reaction SiH3CH3* → SiH2CH3* + H* on Si-terminated TaSi2(10-12) precovered with 3.9 N(CH3)2 per nm², cell cross-section 1.53 nm^2 by optB88-vdW//rev-vdW-DF2 (remark: the same calculation in rev-vdW-DF2 missed its lab check on clean surfaces' barriers; an adsorbed state may be short-lived; the surface itself rearranges; the layer rearranges into a higher form than its reference, and a lower one may exist; getting through the layer probably has a higher barrier) => activation barrier from the adsorbed reactant 0.24 eV
the reaction SiHCl3* → SiHCl2* + Cl* on Si-terminated Mo3Si(110) precovered with 3.7 N(CH3)2 per nm², 1.35 nm² cell by optB88-vdW//rev-vdW-DF2 (remark: the same calculation in rev-vdW-DF2 missed its lab check on clean surfaces' barriers; the barrier may be too high, as the path starts above the reactants' lowest state; the search may have missed a lower arrangement of the layer; a lower path may have been missed; DFT didn't follow the whole path) => activation barrier from the adsorbed reactant 1.19 eV, energy of the transition state relative to the gas-phase reactant 0.71 eV
the reaction SiHN(CH3)2* → N(CH3)2* + SiH* on Sc/Si-terminated ScSi(010) (axes c < a < b) by rev-vdW-DF2 (remark: this method missed its lab check) => activation barrier from the adsorbed reactant 0.34 eV
dissociation of adsorbed (CH3)2NNH2 to adsorbed N(CH3)2 and NH2 on the Mo(110) surface with CH2CHCHCH2 preadsorbed at a coverage of 1.8 nm⁻², cell cross-section 1.12 nm^2 by r2SCAN+rVV10//rev-vdW-DF2 (remark: the same calculation in rev-vdW-DF2 missed its lab check on clean surfaces' barriers; the layer has a lower arrangement that the search missed) => activation barrier from the adsorbed reactant 0.29 eV, energy of the transition state less that on the clean surface, both relative to the gas 0.27 eV